First-principles data

compound, space group, method, remark, enthalpy of mixing ΔH_mix from the I4/mmm end members CaCu₄Zn₂ and CaPd₄Zn₂ [meV/atom]
CaCu2Pd2Zn2, Imm2, optB88-vdW, doubtful: it includes the strain energy of another functional's geometry, -52.16